Simulation summary

We ran DFT (r2SCAN) on Ca2MgC3O9 [Cc] and found that its Debye mean of the sound speeds is 4.05 km/s, its highest sound speed in any direction is 7.93 km/s, its lowest sound speed in any direction is 3.10 km/s, its acoustic impedance of a polycrystal is 18.7 MRayl and its least lattice thermal conductivity at 300 K by Cahill's model is 1.25 W/(m K).
When NaLi2Al3N12 [Pmn2_1] is calculated with r²SCAN+rVV10, the bulk modulus is 68 GPa.
When Y2Ba3Ge2Se4 [R-3m] is calculated with r²SCAN+rVV10, the bulk modulus is 53 GPa.
We ran DFT (r2SCAN) on BeLaSbO5 [C2/c] and found that its density is 5.97 g/cm³, its energy above competing phases is 53 meV/atom and its cohesive energy is 5.69 eV/atom.
We ran DFT (r2SCAN) on CoMn2 [I4/mmm] and found that its largest atomic moment is 3.41 μB, its magnetisation is 0.00 T, its size of the spin polarisation at Fermi level is 0.00 % and its lead of parallel spins over the best other order is -180 meV per magnetic atom.
When palladium dioxide (PdO2) [Pnnm] is calculated with hybrid DFT (HSE06), the theoretical least direct gap is 1.89 eV.
When BiSnPS [Pmn2_1] is calculated with hybrid DFT (HSE06), the theoretical least direct gap is 0.89 eV.
When Ta3NbO6 [P-1] is calculated with hybrid DFT (HSE06), the theoretical band gap is 0.9 eV.